According to DFT-PBE, BaTiO3 [Amm2] (-2.4% strain applied along the [100] axis) has a longest Ba bond length in the first coordination shell of 3.170 Å and an average lateral strain of 1.415 %. According to DFT-PBEsol, ordered Ba0.5Sr0.5HfO3 [Cmmm] (+0.75% strain applied along the [100] axis) has a longest Ba bond length in the first coordination shell of 3.117 Å and an average lateral strain of -0.132 %. At the DFT-PBE level, Ba2SrTi3O9 [Cmmm] shows a longest Ba bond length in the first coordination shell of 2.872 Å. According to DFT-r2SCAN, ordered Ba0.5Sr0.5Hf0.5Ti0.5O3 [Cm] (-2% strain applied along the [001] axis) has a longest Ba bond length in the first coordination shell of 2.877 Å and an average lateral strain of 0.520 %.